According to r²SCAN+D3(BJ), the hexagonal ThAg2(10-11) surface (space group P6/mmm, No. 191) (10.3 Å thick layer) has a density of states within about 0.2 eV of the Fermi energy of 0.774 states/eV per atom.
At the WC level, a thin film exposing the (001) face of magnesium oxide (MgO) (~10 Å thick, outermost Mg replaced by Cu) shows a density of states within about 0.2 eV of the Fermi energy of 0.488 states/eV per atom.
According to PBEsol, orthorhombic MnFe2Ni3 (space group Pmmm, No. 47) has a density of states within about 0.2 eV of the Fermi energy of 1.085 states/eV per atom, a spin polarization near the Fermi level of 28.86 % and a maximum site-projected spin moment of 2.412 μB.
According to PBE, a (001) film of TiSi2 (about 8 Å thick, with Zr for the outermost Ti) has a density of states within about 0.2 eV of the Fermi energy of 0.562 states/eV per atom.
According to PBE+D3, the trigonal ZnAl2(10-10) surface (space group P-3m1, No. 164) (14.5 Å thick layer) has a density of states within about 0.2 eV of the Fermi energy of 0.335 states/eV per atom.
According to PBE, trigonal GaBAs2 (space group P3m1, No. 156) has a density of states within about 0.2 eV of the Fermi energy of 0.046 states/eV per atom.
According to LDA, rhombohedral nickel monoaluminide (NiAl) (space group R-3m, No. 166) has a density of states within about 0.2 eV of the Fermi energy of 0.405 states/eV per atom and an average electron speed at the Fermi level of 6.285 10⁵ m/s.
At the r²SCAN+D3(BJ) level, SiSn (space group Amm2) (remark: doubtful) shows a density of states within about 0.2 eV of the Fermi energy of 0.058 states/eV per atom.
At the PBE level, the (100) surface of α-ThSi2-type LaSi2 (space group I41/amd) (4.3 Å film) (remark: doubtful) shows a density of states within about 0.2 eV of the Fermi energy of 0.343 states/eV per atom.
At the PBEsol level, the orthorhombic TaNiB2(0 0 1) surface (space group Pnma, No. 62) (12.2 Å thick layer) shows a density of states within about 0.2 eV of the Fermi energy of 0.475 states/eV per atom.
At the r2SCAN level, a (1 0 0) slab of monoclinic tetratantalum hafnium pentacarbide (HfTa4C5) (space group C2/m, No. 12) (13.7 Å thick layer) shows a density of states within about 0.2 eV of the Fermi energy of 0.292 states/eV per atom.
At the optB86b-vdW level, the cubic Ta2NbIr(1 1 0) surface (space group Fm-3m, No. 225) (9.0 Å thick layer) shows a density of states within about 0.2 eV of the Fermi energy of 0.793 states/eV per atom.
According to PBE+D3(BJ), a sheet of Hf2ZrS5Te (space group Cm) (2 layers) (remark: doubtful) has a density of states within about 0.2 eV of the Fermi energy of 0.104 states/eV per atom.
At the PBEsol level, a thin film exposing the (001) face of CaAg (~14 Å thick, outermost Ag replaced by Au) shows a density of states within about 0.2 eV of the Fermi energy of 0.601 states/eV per atom.
According to WC, the cubic MoTi(1 1 0) surface (space group Pm-3m, No. 221) (6.6 Å thick layer) has a density of states within about 0.2 eV of the Fermi energy of 1.313 states/eV per atom.
At the r²SCAN+D3(BJ) level, a 2D sheet of Bi2Te3-type indium(III) telluride (2L) shows a density of states within about 0.2 eV of the Fermi energy of 0.274 states/eV per atom.
According to PBEsol, the trigonal Fe2VN3(11-20) surface (space group P3m1, No. 156) (4.5 Å thick layer) (remark: doubtful) has a density of states within about 0.2 eV of the Fermi energy of 0.618 states/eV per atom, a spin polarization near the Fermi level of -20.80 % and a maximum site-projected spin moment of 1.201 μB.
At the RPBE level, the orthorhombic Cu2NiSn(0 0 1) surface (space group Cmcm, No. 63) (8.7 Å thick layer) (remark: doubtful) shows a density of states within about 0.2 eV of the Fermi energy of 0.459 states/eV per atom.
At the PBEsol level, the orthorhombic CoPtAuCu(1 1 0) surface (space group Pmm2, No. 25) (6.7 Å thick layer) (remark: doubtful) shows a density of states within about 0.2 eV of the Fermi energy of 1.124 states/eV per atom and a spin polarization near the Fermi level of -62.21 %.
According to PBEsol, VNbO4 (space group Imm2) has a density of states within about 0.2 eV of the Fermi energy of 0.252 states/eV per atom, a spin polarization near the Fermi level of 75.36 % and a maximum site-projected spin moment of 1.155 μB.
According to PBE+D4, the fcc gold(1 1 1) surface (14.2 Å thick layer) has a density of states within about 0.2 eV of the Fermi energy of 0.300 states/eV per atom.
According to LDA, B1 titanium carbide has a density of states within about 0.2 eV of the Fermi energy of 0.151 states/eV per atom and an average electron speed at the Fermi level of 5.562 10⁵ m/s.
According to LDA (VWN), a thin film exposing the (10-10) face of cobalt (Co) (~11 Å thick, outermost Co replaced by Rh) has a density of states within about 0.2 eV of the Fermi energy of 1.102 states/eV per atom, a spin polarization near the Fermi level of -41.03 % and a maximum site-projected spin moment of 1.721 μB.
At the LDA level, the trigonal Cu2Al3(0001) surface (space group P-3m1, No. 164) (5.0 Å thick layer) (remark: doubtful) shows a density of states within about 0.2 eV of the Fermi energy of 0.423 states/eV per atom.
According to LDA, ZrMoN2 (space group P-6m2) has a density of states within about 0.2 eV of the Fermi energy of 0.538 states/eV per atom and an average electron speed at the Fermi level of 2.582 10⁵ m/s.
According to r2SCAN, the hexagonal LiCuPb(11-20) surface (space group P63/mmc, No. 194) (9.3 Å thick layer) has a density of states within about 0.2 eV of the Fermi energy of 0.442 states/eV per atom.
At the PBE level, orthorhombic palladium monosilicide shows a density of states within about 0.2 eV of the Fermi energy of 0.238 states/eV per atom.
According to PBE, the rhombohedral IrCoSi4(11-20) surface (space group R-3m, No. 166) (3.9 Å thick layer) has a density of states within about 0.2 eV of the Fermi energy of 0.473 states/eV per atom.
At the PBE level, the monoclinic ordered Hf0.5Zr0.5N(0 1 0) surface (space group C2/m, No. 12) (6.4 Å thick layer) shows a density of states within about 0.2 eV of the Fermi energy of 0.430 states/eV per atom.
At the r²SCAN+rVV10 level, the monoclinic NiCu4(0 0 1) surface (space group C2/m, No. 12) (5.4 Å thick layer) shows a density of states within about 0.2 eV of the Fermi energy of 0.513 states/eV per atom.
At the r2SCAN level, a thin film exposing the (111) face of tantalum (Ta) (~13 Å thick, outermost Ta replaced by Au) shows a density of states within about 0.2 eV of the Fermi energy of 1.173 states/eV per atom.
According to PBE, the (010) surface of CrZn2Te3 (space group Imm2) (13.2 Å film) has a density of states within about 0.2 eV of the Fermi energy of 0.433 states/eV per atom, a spin polarization near the Fermi level of 100 % and a maximum site-projected spin moment of 3.617 μB.